formula; symmetry; method; lowest zone-centre optic mode frequency (negative when imaginary) [cm^-1]
TiSiC2; R3m; PET-OMat-S (machine-learned potential); 152.0